First-principles data

Formula; Symmetry; System; Method; O Bader charge (one atom, 0.6 Å from the defect center) [e]; Average Bader charge of 2 Si atoms 2.2 Å from the defect center [e]; O Bader charge (one atom, 2.6 Å from the defect center) [e]; O Bader charge (one atom, 2.7 Å from the defect center) [e]; O Bader charge (one atom, 2.8 Å from the defect center) [e]; O Bader charge (one atom, 2.9 Å from the defect center) [e]
α-quartz SiO₂; P3₂21, trigonal; N in an interstitial position, in the q = +1 charge state; r2SCAN; -0.37; 3.19; -1.61; -1.60; -1.60; -1.58